intermetallic Sc$_3$RhPd$_2$Ga$_3$ [P-62m, #189] was studied in PBEsol, where its density of states within about 0.2 eV of the Fermi level equals 0.665 states/eV per atom.
Within LDA, a 2D sheet of niobium vanadium telluride NbV$_3$Te$_8$ [R-3m, #166] (layer count 1) is found to have a density of states within about 0.2 eV of the Fermi level of 0.610 states/eV per atom, a spin polarisation near the Fermi level of 15.02 % and a largest spin moment on one atom of 1.009 μB.